Simulation summary

* a-SiO2 with 4.1 OH/nm², etch step (*O)2Si(OH)2 + H2O(g) → (*O)Si(OH)3 + *OH (H2O breaking the Si-O back bond, with a neighbouring group of the surface as the proton's relay), site with one Si atom initially bonded to four O atoms (1.60, 1.63, 1.64, 1.64 Å), 1.45 nm² surface cell: rev-vdW-DF2//r2SCAN+rVV10 (remark: not checked against measurements; one patch of a glass that a learned potential made; one site of one small amorphous model; the surface is metastable, as it has a lower form) adsorption energy before reaction (negative if bound) -0.64 eV, reaction energy (from the separated reactants to the product) -0.14 eV, reaction energy (from the separated reactants to the product, at the best site found) -0.49 eV
* Si(111) whose top-layer Si atoms each carry one F, etch step (*Si)3Si• + SF4(g) → (*Si)3SiF + SF3(g) (the dangling bond taking F from SF4), surface area of 1.15 nm² per cell: HSE06-D3(BJ)//r2SCAN+rVV10 with a ωB97M-V cluster correction (remark: not checked against measurements) adsorption energy before reaction (negative if bound) -0.29 eV, reaction energy (from the separated reactants to the separated products) -1.61 eV, reaction energy (from the separated reactants to the adsorbed products, before desorption) -1.76 eV, desorption energy of the gaseous product 0.15 eV